Simulation summary

compound	symmetry	system	method	remark	surface energy [J m⁻²]
Sn4Mn4La3 (013) surface	Immm	-	DFT-r2SCAN	-	1.0
Ho3CrO6	R-3	(11-23) surface	DFT-r2SCAN	may be polar	1.5
HgHf2 (001) surface	I4/mmm	-	r²SCAN+rVV10	-	1.8
Bi4Te5S (10-14) surface	R-3m	-	r²SCAN+rVV10	-	0.5
RhLaF6 (02-21) surface	R-3	-	DFT-r2SCAN	perhaps lowered by a distortion	0.8
Ta2InBiO8 (10-1) surface	P-1	-	DFT-r2SCAN	-	0.9
NiScP (112) surface	Pnma	no spin	DFT-r2SCAN	-	1.7
GaRhY (210) surface	Pnma	-	DFT-r2SCAN	-	1.3
PdSi64 (100) surface	P-43m	-	DFT-r2SCAN	may be polar	1.5
PaVO5	Pbcm	(011) surface	r²SCAN+rVV10	-	0.9
YCu4Si2	Cmmm	(131) surface	DFT-r2SCAN	-	1.5
Zn2Pd3Sr (30-31) surface	P6/mmm	-	DFT-r2SCAN	-	1.2